First-principles data

Calculations on F₆MgMn₂(101̄1) surface (R3̄, #148) (9.2 Å thick) with PBEsol+DMFT yield a largest persistent d-electron local moment in the paramagnet of 4.922 μB and a largest equal-time local magnetic moment of any d shell of 4.930 μB.
Calculations on a neutral I-on-Li antisite (I_Li) in ILiNi₂O₆ (R3, #146) (cell size N_atoms = 40) with PBEsol+DMFT yield a largest persistent d-electron local moment in the paramagnet of 1.810 μB and a largest equal-time local magnetic moment of any d shell of 1.892 μB.
With PBEsol+DMFT, we obtain for Ge₂Nb₂Ta (P4/mbm, #127) a largest persistent d-electron local moment in the paramagnet of 0.088 μB, a largest equal-time local magnetic moment of any d shell of 1.717 μB and an effective mass enhancement of 1.054.
Calculations on CoSnY(1 0 0) surface (Pnma, #62) (3.6 Å thick) with PBEsol+DMFT yield a largest persistent d-electron local moment in the paramagnet of 0.137 μB and a largest equal-time local magnetic moment of any d shell of 1.407 μB.
Calculations on Co₂Sb₂Sr (I4/mmm, #139) with PBEsol+DMFT yield a largest persistent d-electron local moment in the paramagnet of 0.513 μB, a largest equal-time local magnetic moment of any d shell of 1.434 μB and an effective mass enhancement of 1.865.
Calculations on AlOTi₂ (P6₃/mmc, #194) with PBEsol+DMFT yield a largest persistent d-electron local moment in the paramagnet of 0.166 μB and a largest equal-time local magnetic moment of any d shell of 1.603 μB.
With PBEsol+DMFT, we obtain for neutral interstitial Ni (Niᵢ) in NiSn₂ (Fm3̄m, #225) (cell size N_atoms = 24) a largest persistent d-electron local moment in the paramagnet of 0.053 μB and a largest equal-time local magnetic moment of any d shell of 0.948 μB.
Calculations on Sn replacing Nb (Sn_Nb) in WC-type NNb (1/18 substitution) with PBEsol+DMFT yield a largest persistent d-electron local moment in the paramagnet of 0.068 μB and a largest equal-time local magnetic moment of any d shell of 1.575 μB.
Calculations on a neutral Co vacancy (V_Co) (14-fold site) in Al₆Co₂Ni₃Ru (I4mm, #107) (cell size N_atoms = 24) with PBEsol+DMFT yield a largest persistent d-electron local moment in the paramagnet of 0.371 μB and a largest equal-time local magnetic moment of any d shell of 1.381 μB.
With PBEsol+DMFT, we obtain for a neutral La vacancy (V_La) in Al₅LaRh (P4/mmm, #123) (cell size N_atoms = 28) a largest persistent d-electron local moment in the paramagnet of 0.032 μB and a largest equal-time local magnetic moment of any d shell of 1.115 μB.
With PBEsol+DMFT, we obtain for GeNi(0 0 1) surface (P4/nmm, #129) (14.4 Å thick) a largest persistent d-electron local moment in the paramagnet of 0.057 μB, a largest equal-time local magnetic moment of any d shell of 0.990 μB and an effective mass enhancement of 1.138.
Calculations on a neutral Zr vacancy (site 1 of 2) in Cr2TiZr2N5 (R3m) (40-atom cell) with PBEsol+DMFT (remark: not the ground state) yield a largest persistent d-electron local moment in the paramagnet of 2.328 μB and a largest equal-time local magnetic moment of any d shell of 2.706 μB.
With PBEsol+DMFT, we obtain for Se₈TaV₂W (Imm2, #44) a largest persistent d-electron local moment in the paramagnet of 0.622 μB and a largest equal-time local magnetic moment of any d shell of 1.891 μB.
With PBEsol+DMFT, we obtain for Co₂Sb₃(101̄1) surface (R3̄c, #167) (7.9 Å thick) a largest persistent d-electron local moment in the paramagnet of 0.450 μB, a largest equal-time local magnetic moment of any d shell of 1.427 μB and an effective mass enhancement of 1.431.
Calculations on Co₃IrMoNi₃ (P4̄m2, #115) with PBEsol+DMFT yield a largest persistent d-electron local moment in the paramagnet of 0.566 μB and a largest equal-time local magnetic moment of any d shell of 1.788 μB.
With PBEsol+DMFT, we obtain for Ge₆Mn₆Sm (P6/mmm, #191) a largest persistent d-electron local moment in the paramagnet of 1.737 μB and a largest equal-time local magnetic moment of any d shell of 2.522 μB.
Calculations on HfNi₂Si₂ (I4/mmm, #139) with PBEsol+DMFT yield a largest persistent d-electron local moment in the paramagnet of 0.055 μB and a largest equal-time local magnetic moment of any d shell of 0.963 μB.
Calculations on a neutral Ni vacancy (V_Ni) (14-fold site) in Co₅Ge₄Ni₂ (P3m1, #156) (cell size N_atoms = 33) with PBEsol+DMFT yield a largest persistent d-electron local moment in the paramagnet of 0.929 μB and a largest equal-time local magnetic moment of any d shell of 1.622 μB.
Calculations on TiIrZnGa (F-43m) with PBEsol+DMFT yield a largest persistent d-electron local moment in the paramagnet of 0.000 μB and a largest equal-time local magnetic moment of any d shell of 1.608 μB.
With PBEsol+DMFT, we obtain for P₂ScTi₂Zr (I4mm, #107) a largest persistent d-electron local moment in the paramagnet of 0.232 μB and a largest equal-time local magnetic moment of any d shell of 1.648 μB.
With PBEsol+DMFT, we obtain for Fe replacing Co (Fe_Co) (site 2 of 2) in AuCo₂CuPt₄ (P4mm, #99) (25% Fe doping) a largest persistent d-electron local moment in the paramagnet of 2.748 μB and a largest equal-time local magnetic moment of any d shell of 2.929 μB.
With PBEsol+DMFT, we obtain for a neutral O vacancy (V_O) (next to 2 Cr and 4 Mg) in CrMg₆NiO₈ (P4/mmm, #123) (cell size N_atoms = 32) a largest persistent d-electron local moment in the paramagnet of 4.159 μB and a largest equal-time local magnetic moment of any d shell of 4.261 μB.
With PBEsol+DMFT, we obtain for Cr replacing vanadium (Cr_V) in BaP₂V₂ (I4/mmm, #139) (1/10 substitution) a largest persistent d-electron local moment in the paramagnet of 0.837 μB and a largest equal-time local magnetic moment of any d shell of 2.180 μB.
With PBEsol+DMFT, we obtain for Au₃Ge₄La₂Mn (P4̄m2, #115) a largest persistent d-electron local moment in the paramagnet of 3.570 μB and a largest equal-time local magnetic moment of any d shell of 3.707 μB.
Calculations on RuCu3Al4 (P4/mmm) with PBEsol+DMFT yield a largest persistent d-electron local moment in the paramagnet of 0.113 μB and a largest equal-time local magnetic moment of any d shell of 1.343 μB.
With PBEsol+DMFT, we obtain for Co₂FeNi (R3m, #160) a largest persistent d-electron local moment in the paramagnet of 1.564 μB, a largest equal-time local magnetic moment of any d shell of 2.280 μB and an effective mass enhancement of 2.441.
With PBEsol+DMFT, we obtain for the (101) surface of PrFe2Si2 (I4/mmm) (3.6 Å film) a largest persistent d-electron local moment in the paramagnet of 0.159 μB, a largest equal-time local magnetic moment of any d shell of 1.631 μB and an effective mass enhancement of 1.226.
Calculations on Hf replacing Ti (Hf_Ti) in Cu₄Ga₂MnTi (P4/mmm, #123) (1/4 substitution) with PBEsol+DMFT yield a largest persistent d-electron local moment in the paramagnet of 3.523 μB and a largest equal-time local magnetic moment of any d shell of 3.659 μB.
With PBEsol+DMFT, we obtain for Cu₅Rh₃ (R3̄m, #166) a largest persistent d-electron local moment in the paramagnet of 0.172 μB and a largest equal-time local magnetic moment of any d shell of 1.214 μB.
With PBEsol+DMFT, we obtain for Heusler TiCo2Al (Fm-3m) a largest persistent d-electron local moment in the paramagnet of 0.335 μB and a largest equal-time local magnetic moment of any d shell of 1.582 μB.
With PBEsol+DMFT, we obtain for Z-phase CrNTa(1 0 0) surface (6.0 Å thick) a largest persistent d-electron local moment in the paramagnet of 0.818 μB, a largest equal-time local magnetic moment of any d shell of 2.244 μB and an effective mass enhancement of 1.387.
With PBEsol+DMFT, we obtain for a (110) surface slab of Au₈Cu₂Mn (thickness ≈ 8 Å, indices referred to the ordered cell, Hg substituted for the outermost Au) a largest persistent d-electron local moment in the paramagnet of 3.889 μB and a largest equal-time local magnetic moment of any d shell of 3.964 μB.